HgSb2S [R3m, No. 160]; rev-vdW-DF2; net moment 0.00 μB/atom
zincblende cobaltous oxide; DFT (r2SCAN); calculated band gap 0.65 eV
Ti5Si2O [C2/m, No. 12]; DFT (r2SCAN) (remark: the magnetic order is undecided); net moment 0.10 μB/atom
YZr2Te3 [P-6m2, No. 187]; r2SCAN+rVV10; volume 25.6 Å³/atom
ZrAs2Se5 [P-1, No. 2]; r2SCAN+rVV10; volume 26.2 Å³/atom
ordered CrSeI0.5Br0.5 [Pmm2, No. 25]; hybrid DFT (HSE06); calculated band gap 0.96 eV
Cr3Ta7O19 [Pm]; hybrid DFT (HSE06); calculated least direct gap 0.71 eV
NaInSe2 [R-3m, No. 166]; r2SCAN+rVV10; energy of formation -1.01 eV/atom
CrTeI [P3m1, No. 156]; r2SCAN+rVV10 (remark: the magnetic order is undecided); net moment 1.00 μB/atom
CoCr4Te8 [P-3m1]; r2SCAN with spin-orbit coupling in second variation; orbital moment of the most magnetic atom in r2SCAN -0.002 μB
Sn3Se5 [Pnma]; r2SCAN+rVV10; energy of formation -0.41 eV/atom
Cu3Ga3Al2P2Se6 [I-43m]; hybrid DFT (HSE06); calculated band gap 2.04 eV
CoPN2 [Fdd2, No. 43]; DFT (r2SCAN); shear modulus 100 GPa; Young's modulus 261 GPa
ScTi3CoPd11 [Amm2, No. 38]; DFT (r2SCAN) (remark: the magnetic order is undecided); net moment 0.09 μB/atom
SiTeSe [P21/c]; r2SCAN+rVV10; volume 30.7 Å³/atom
Sc4B3Bi [P-6m2, No. 187]; DFT (r2SCAN); energy of formation -0.68 eV/atom
NbVAsP [P2_1/m, No. 11]; DFT (r2SCAN); volume 16.1 Å³/atom
Co2Pt [P-3m1]; DFT (r2SCAN); shear modulus 107 GPa; Young's modulus 279 GPa
Ni3BeSi4 [R-3m, No. 166]; DFT (r2SCAN); density 5.21 g/cm³; energy above competing phases 6 meV/atom; cohesive energy 4.98 eV/atom; states at Fermi level 0.26 per eV per atom
Bi2MgHfO8 [Imm2]; r2SCAN+rVV10; volume 12.7 Å³/atom
KFeSiO4 [P2_1/c, No. 14]; r2SCAN+U; largest atomic moment 3.79 μB; magnetisation 0.00 T; lead of parallel spins over the best other order -8.2 meV per magnetic atom
Tl3SrBiTe4 [Cm]; r2SCAN+rVV10; bulk modulus 20 GPa
Hf3O4 [P2/m, No. 10]; DFT (r2SCAN); volume 13.9 Å³/atom
(102) Y2Fe3RhGe4 surface [P-4m2, No. 115], nonmagnetic calculation; DFT (PBEsol); surface energy 1.86 J/m2